First-principles data

m-hafnium dioxide, nearest-neighbor La_Hf–Al_Hf pair; DFT (r2SCAN) (remark: the host may rearrange around Al_Hf–La_Hf(0)); metastable acceptor ionization energy (−/0) 0.73 eV